the reaction Ru(hfac)2(CO)2* → Ru(hfac)2(CO)* + CO* on Ru(0001) precovered with 12.6 Si per nm², 1.59 nm² cell, hfac: hexafluoroacetylacetonate | optB88-vdW//rev-vdW-DF2 (remark: the same calculation in rev-vdW-DF2 missed its lab check on clean surfaces' barriers; the layer has a lower arrangement that the search missed; the surface itself rearranges; the search may have missed a lower arrangement of the layer) | energy of the transition state relative to the gas-phase reactant: -0.46 eV